Computed values

r2SCAN run on 6H-BaRuO3 [P63/mmc], at 600 K finished: force from third-order IFCs as % of that from second-order IFCs at classical thermal displacements = 26, 100 × τ_4ph⁻¹/τ_total⁻¹ for heat-carrying modes = 24, coherence contribution to lattice thermal conductivity in percent = 36
r2SCAN run on BaZnCr2O8 [R-3, rhombohedral], at 600 kelvin finished: force from third-order IFCs as % of that from second-order IFCs at classical thermal displacements = 20, 100 × τ_4ph⁻¹/τ_total⁻¹ for heat-carrying modes = 20, coherence contribution to lattice thermal conductivity in percent = 38